First-principles data

r²SCAN ΔSCF on r²SCAN+rVV10 geometries predicts that a C atom (in C6H19N2Si, which has no bond to the surface; bonded to 3 H and N; C-N 1.46 Å) of reacted SiMe2(NMe2)2 (turned into C6H19N2Si (with H from the slab, with no bond to the surface)) on hydroxylated anatase TiO2(001) at a terminal OH coverage of 4.7 nm⁻² (coverage 0.78 per nm²) (remark: its lab check passed, but had no case like this; the real surface's full reconstruction is left out; other products may be lower) has a C 1s binding energy (referenced to the vacuum level of the adsorbate-free surface, calibrated to one measured line) of 291.13 eV.
optB88-vdW//rev-vdW-DF2 predicts that the decomposition SiHF2* → SiF2* + H* over Ni-terminated δ-Ni2Si(100), indexed with b < a < c (remark: the same calculation in rev-vdW-DF2 missed its lab check; the top lies below the separated reactants or products) has a reaction barrier measured from the adsorbed reactant of 0.31 eV.
transition-state theory on rev-vdW-DF2//r²SCAN+rVV10 predicts that MoCl5 adsorbed on a full inhibitor layer of HCOOH (bound by HCOOH + NH2* → CHO2* + NH3; 4.3 per nm²), less one molecule per cell, on amorphous Si3N4, surface groups: 4.3 NH2/nm² + 4.3 NH/nm² (1.16 nm² cell, gas at 10 Pa) (remark: not checked against measurements; one patch of a glass that a learned potential made; the slab has a lower form; with estimated vibrations) has a base-10 logarithm of the equilibrium fractional coverage of the intact adsorbate at 400 °C, without reactions of -5.1.
ωB97M-V//ωB97X-D3(BJ) gives dissociative electron ionisation of an isolated SiH2(OH2) molecule into SiH(OH2)⁺, atomic hydrogen and 2 outgoing electrons (remark: not checked against measurements) an E_th (thermochemical, 0 K) of 9.55 eV.
HSE06 on r²SCAN geometries predicts that an O atom (bonded to 1 In and 3 Zn; 2.76 Å from the defect) at interstitial H (charge -1; as H on metal; nearest metals Zn at 1.7 Å, Zn at 1.7 Å, In at 2.8 Å, Ga at 3.0 Å and Zn at 3.4 Å) in amorphous mixed oxide of indium, gallium and zinc in the atomic proportions 1:1:4 (remark: such values missed their lab check; a learned potential made the glass; usually not the lowest form at this charge) has a NQCC C_Q for ¹⁷O of 2.11 MHz.
PBEsol on HSE06 geometries predicts that a zinc atom occupying a silicon lattice site (Zn(Si)) in 4H-carborundum (P63mc, no. 186) (4H polytype, charge +1, spin 3/2, on the hexagonal site of Si, about C3v symmetry, nucleus: C with 4 Si at 1.88 to 1.89 Å, 2.95 Å from the atom with the most spin, mean of 3 alike) has a ¹³C Fermi contact term a of 1.96 MHz, a ¹³C anisotropic hyperfine parameter b (A∥ = a + 2b) of 1.44 MHz and a N↑ − N↓ in the atom's Voronoi cell of 0.044 electrons.
r²SCAN+rVV10 gives the etch step Cl2(g) → Cl (on 1 O and 1 Ti) + Cl (on 1 Ti) (Cl2 breaking its Cl-Cl bond) on bare TiO2-terminated tetragonal SrTiO3(001) (1.21 nm² cell) (remark: not checked against measurements) an adsorption energy before reaction (negative if bound) of -0.66 eV and a reaction energy from the separated reactants to the product of -1.19 eV.
B3LYP-D4/C-PCM with no outer waters gives [Fe(C6H5O7)(OH)(H2O)2]⁻ dissolved in water (octahedral, sextet, ligand bound by 1 alcohol O and 2 carboxyl O, protonated at carboxyl O; ligand, in any protonation state: citrate) a maximum harmonic vibrational wavenumber of 3825 cm⁻¹.
HSE predicts that a substitutional gallium atom (Ga(C)) in cubic diamond (carbon) (with the pure elements as reservoirs) (remark: not checked against measurements) has a ΔH_f (E_F = E_VBM + E_g/2) of 7.32 eV, a q minimizing the formation energy E_f(q) at E_F = E_g/2 above the VBM of -1 e, a defect formation energy ΔH_D,q (q = +1, E_F = E_V) of 8.85 eV, a defect formation energy ΔH_D,q (q = 0, E_F = E_V) of 8.95 eV and a defect formation energy ΔH_D,q (q = -1, E_F = E_V) of 9.96 eV.
GGA-PBEsol gives the Si vacancy on Si-terminated A15 Mo3Si(111) (ideal cut, lowest-energy termination) (remark: not checked against measurements; this ideal face wouldn't be stable in equilibrium) an effective energy of formation at 300 °C with respect to the bulk stoichiometric crystal of 1.27 eV.
r²SCAN-D4//ωB97X-D3(BJ) predicts that gaseous Co(SiCl3)(CO)3 (name: tricarbonyl(trichlorosilyl)cobalt) has an E(triplet) − E(singlet) of 0.76 eV.
HSE06 ΔSCF on r²SCAN geometries gives B on Al's site next to a vacancy of N in wurtzite AlN (P63mc) (charge -1, atom: B with 2 N at 1.54 to 1.55 Å and 2 Al at 2.30 to 2.38 Å, part of the defect) (remark: such values missed their lab check, which had only other elements) a B 1s binding energy minus that of boron substituting for aluminum in charge state 0 of -2.33 eV.